Computed values

Within LAK on r2SCAN geometries, a Ga atom (bonded to 5 O; 3.56 Å from the defect) at interstitial H (charge -1; as a hydroxyl; nearest metals Ga at 2.4 Å, Ga at 2.7 Å, Ga at 3.6 Å, Ga at 3.7 Å and Ga at 3.7 Å) in Ga2O3 (amorphous) (remark: such values missed their lab check; a learned potential made the glass; metals trap two of the electrons, and in HSE06 such forms are almost never as stable as charge +1) is found to have a ⁷¹Ga QCC (C_Q) of -9.6 MHz. Within ωB97M-V//ωB97X-D3(BJ), the IrF4⁺ + F dissociation pathway of isolated IrF5⁺ (remark: not checked against measurements; includes a large, rough spin-orbit shift; a ground state's spin is unsure) is found to have a D(0 K) of 1.87 eV.